crystal	space group	theory	Re(ε) at 633 nm	imaginary part of the dielectric function at 633 nm
La4IrTe3	Cmmm	r²SCAN+rVV10	7.9	3.9
RhIrAl4	C2/m	r²SCAN	15	12
Ca2Rh4ZnGe3	P-4m2	r²SCAN	-5.4	18
CmCu2P2	P-3m1	r²SCAN	6.5	11
Zn2Al2Sn	I4/mmm	r²SCAN	-38	39
ZnZr4N3	P6_3/mmc	r²SCAN	-3.4	18
Ba2Pt4InAs3	P-4m2	r²SCAN	-3.1	14
ScIn2	Pnma	r²SCAN	-0.94	21